bare (0001) surface of α-Al₂O₃, surface Al atom (bonded to 3 O and H; 0.3 Å above the adsorbate-free surface's top heavy atom) beside intact adsorbed BH3, θ = 0.73 nm⁻²
functional: r²SCAN ΔSCF on r²SCAN+rVV10 geometries
remark: its lab check passed, but had no case like this; its calibration, in a metal, may not carry over
core-level Al 2p3/2 binding energy (from the vacuum level of the adsorbate-free surface, calibrated to one measured line): 78.96 eV

AlN(0001), with three F for every four top Al atoms, surface Al atom (bonded to 3 N; 2.1 Å below the adsorbate-free surface's top heavy atom) beside intact adsorbed GaMe3, coverage 1.00 per nm²
functional: PBEsol ΔSCF on r²SCAN+rVV10 geometries
remark: its lab check passed, but had no case like this; the slab has an unscreened polarization field; the slab's own field lowers the top's lines by roughly 0.55 eV against the substrate's; its calibration, in a metal, may not carry over; at best metastable, as a reacted form is lower; a bond of the surface opens
core-level Al 2p3/2 binding energy (from the vacuum level of the adsorbate-free surface, calibrated to one measured line): 80.59 eV

bare NiAl (110) substrate, surface Al atom (bonded to 6 Ni and 4 Al, and to Mg of the adsorbate; 0.1 Å below the adsorbate-free surface's top heavy atom) beside adsorbed MgCp2 (with a ligand detached from its metal), θ = 1.08 nm⁻²
functional: RPBE ΔSCF on r²SCAN+rVV10 geometries
remark: its lab check passed, but had no case like this; partly dissociated, with a bond stretched by over 18%; its calibration, in a metal, may not carry over
core-level Al 2p3/2 binding energy (from the Fermi level, calibrated to one measured line): 72.36 eV

clean (111) surface of aluminum, surface Al atom (bonded to 9 Al, and to Cl of the adsorbate; 0.1 Å above the adsorbate-free surface's top heavy atom) beside the adsorbed product of the step BCl3 → BCl2* + Cl*, θ = 0.91 nm⁻²
functional: r²SCAN ΔSCF on r²SCAN+rVV10 geometries
remark: its lab check passed, but had no case like this; the product may have lower forms
core-level Al 2p3/2 binding energy (from the Fermi level, calibrated to one measured line): 73.08 eV
core-level Al 2p3/2 binding-energy shift (relative to the substrate's own line): 0.43 eV
initial-state part of the Al 2p3/2 shift (relative to the substrate's own line): 0.47 eV
final-state (screening) part of the Al 2p3/2 shift (relative to the substrate's own line): -0.04 eV

α-quartz SiO2(0001) with 9.7 geminal silanols per nm², Al atom (in C2H6Al; bonded to 2 C, and to 2 O of the surface) of the adsorbed product of the step O-H* + AlMe3 → O-AlMe2* + CH4, coverage 0.70 per nm²
functional: HSE06 ΔSCF on r²SCAN+rVV10 geometries
remark: its lab check passed, but had no case like this; its calibration, in a metal, may not carry over; the product may have lower forms
core-level Al 2p3/2 binding energy (from the vacuum level of the adsorbate-free surface, calibrated to one measured line): 78.68 eV